First-principles data

Calculations on an O vacancy holding one H (charge +1) in low-density amorphous structure of InGaZnO4 at 4.75 grams per cubic centimetre with r2SCAN meta-GGA (remark: not checked against measurements; a learned potential made the glass; with the core hole its sign may differ; some sites include a lasting rearrangement of the glass) yield an O 1s initial-state core-level shift, 1σ across 24 sites, per-site mean over O within 4 Å of the defect, relative to the same atoms without the defect of 0.12 eV.
With r2SCAN meta-GGA, we obtain for interstitial H (charge -1; with two electrons trapped on metals) in a-InGaZnO (In:Ga:Zn = 4:2:3) (remark: not checked against measurements; a learned potential made the glass; with the core hole its sign may differ; most sites may ionize in a larger cell; some sites include a lasting rearrangement of the glass; most sites are probably less stable than at charge +1) a scatter (1σ) of the initial-state O 1s binding-energy shift among 24 sites, each averaged over the non-hydroxyl O within 4 Å of the defect, relative to the same atoms without it of 0.11 eV.
Calculations on interstitial H (charge +1) in amorphous ternary oxide containing indium and gallium in a mole ratio of 1 to 1 with r2SCAN meta-GGA (remark: not checked against measurements; a learned potential made the glass; with the core hole its sign may differ; some sites include a lasting rearrangement of the glass) yield a scatter (1σ) of the initial-state O 1s binding-energy shift among 32 sites, each averaged over the non-hydroxyl O within 4 Å of the defect, relative to the same atoms without it of 0.07 eV.